Formula & Method & Remark & Migration barrier of the pair of substitutional Ir and a vacancy on Rh sites (along [1-20]) [eV] & Migration barrier of the Ir interstitial or interstitialcy (along [001]) [eV] & Migration barrier of the Ir interstitial or interstitialcy (along [1-20]) [eV] \\
\hline
Ir grain-boundary diffusion in fcc Rh along the Σ5 (210)[001] symmetric tilt boundary & RPBE & the same calculation in r2SCAN missed its lab check & 1.27 & 0.93 & 1.20 \\